Computed values

Crystal & Functional & Remark & E_b of the adatom relative to the free atom (negative = bound) [eV] \\
\hline
single N atom adsorbed on Cu(100) & RPBE & not checked against measurements & -4.186 \\